{"formula": "gaseous MnI(CO)2", "case": "name: dicarbonyliodomanganese", "xc": "ωB97X-D3(BJ)", "q_Hirshfeld(Mn) [e]": 0.21, "q_Hirshfeld(I) [e]": -0.29, "net Hirshfeld charge of each carbonyl (CO) ligand [e]": 0.04, "net Hirshfeld spin population at the Mn site": 3.98, "net Hirshfeld spin population at the I site": 0.12, "Hirshfeld spin population per carbonyl ligand": -0.05}
{"formula": "gaseous MnOBr2⁺", "case": "quintet, rearranged, cation of: dibromooxomanganese", "xc": "ωB97X-D3(BJ)", "q_Hirshfeld(Mn) [e]": 0.68, "q_Hirshfeld(O) [e]": -0.14, "min. signed Hirshfeld charge on one Br atom [e]": 0.06, "maximum Hirshfeld partial charge among the Br atoms [e]": 0.41, "net Hirshfeld spin population at the Mn site": 4.04, "net Hirshfeld spin population at the O site": -0.07}
{"formula": "gaseous MnCl3⁻", "case": "sextet, anion of: manganese trichloride", "xc": "ωB97X-D3(BJ)", "q_Hirshfeld(Mn) [e]": 0.28, "per-atom Cl Hirshfeld charge [e]": -0.43, "net Hirshfeld spin population at the Mn site": 4.65, "Hirshfeld ρ_s per Cl atom": 0.12}
{"formula": "gaseous MnO(OH)2", "case": "name: dihydroxooxomanganese", "xc": "ωB97X-D3(BJ)", "q_Hirshfeld(Mn) [e]": 0.61, "Hirshfeld charge on the terminal O atom bonded to the central Mn [e]": -0.29, "Hirshfeld (stockholder) charge on each hydroxo group [e]": -0.16, "net Hirshfeld spin population at the Mn site": 2.89, "Hirshfeld spin population on the terminal O atom bonded to the central Mn": -0.05, "spin population on each coordinated hydroxide from Hirshfeld analysis": 0.08}
{"formula": "gaseous Mn(CO)4⁻", "case": "triplet, anion of: tetracarbonylmanganese", "xc": "ωB97X-D3(BJ)", "q_Hirshfeld(Mn) [e]": -0.14, "lowest CO ligand charge (Hirshfeld) [e]": -0.22, "max. signed Hirshfeld charge on one CO ligand [e]": -0.21, "net Hirshfeld spin population at the Mn site": 1.24, "min. Hirshfeld spin on one CO ligand": 0.06, "max. Hirshfeld spin population per carbonyl ligand": 0.33}
{"formula": "gaseous MnMe(CO)", "case": "name: carbonyl(methyl)manganese", "xc": "ωB97X-D3(BJ)", "remark": "a structure keeps a stray imaginary mode", "q_Hirshfeld(Mn) [e]": 0.41, "methyl ligand charge (Hirshfeld) [e]": -0.27, "q_Hirshfeld(CO) [e]": -0.15, "net Hirshfeld spin population at the Mn site": 4.30, "integrated Hirshfeld spin density on the methyl group": 0.04, "Hirshfeld spin population on the carbonyl ligand": -0.34}
{"formula": "gaseous Mn(EtCp)", "case": "name: (ethylcyclopentadienyl)manganese", "xc": "ωB97X-D3(BJ)", "q_Hirshfeld(Mn) [e]": 0.16, "Hirshfeld group charge of the ethyl-substituted Cp ligand [e]": -0.16, "net Hirshfeld spin population at the Mn site": 5.70, "Hirshfeld spin population on the ethylcyclopentadienyl ligand": 0.30}
{"formula": "gaseous MnBr(CO)5", "case": "name: bromopentacarbonylmanganese", "xc": "ωB97X-D3(BJ)", "q_Hirshfeld(Mn) [e]": -0.05, "q_Hirshfeld(Br) [e]": -0.25, "lowest CO ligand charge (Hirshfeld) [e]": 0.01, "max. signed Hirshfeld charge on one CO ligand [e]": 0.07}
{"formula": "gaseous MnCp", "case": "name: (cyclopentadienyl)manganese", "xc": "ωB97X-D3(BJ)", "q_Hirshfeld(Mn) [e]": 0.21, "total Hirshfeld charge of the cyclopentadienyl group [e]": -0.20, "net Hirshfeld spin population at the Mn site": 5.68, "sum of Hirshfeld atomic spin populations over the Cp ligand": 0.32}
{"formula": "gaseous MnOCl2", "case": "name: dichlorooxomanganese", "xc": "ωB97X-D3(BJ)", "q_Hirshfeld(Mn) [e]": 0.51, "q_Hirshfeld(O) [e]": -0.21, "per-atom Cl Hirshfeld charge [e]": -0.15, "net Hirshfeld spin population at the Mn site": 3.02, "net Hirshfeld spin population at the O site": -0.19, "Hirshfeld ρ_s per Cl atom": 0.08}
{"formula": "gaseous MnH2⁺", "case": "quintet, rearranged, cation of: manganese dihydride", "xc": "ωB97X-D3(BJ)", "q_Hirshfeld(Mn) [e]": 0.85, "per-atom H Hirshfeld charge [e]": 0.08, "net Hirshfeld spin population at the Mn site": 4.00, "Hirshfeld ρ_s per H atom": 0.00}
{"formula": "gaseous Mn(MeCp)⁻", "case": "sextet, anion of: (methylcyclopentadienyl)manganese", "xc": "ωB97X-D3(BJ)", "q_Hirshfeld(Mn) [e]": -0.32, "q_Hirshfeld(MeCp) [e]": -0.68, "net Hirshfeld spin population at the Mn site": 4.90, "MeCp spin population (Hirshfeld)": 0.10}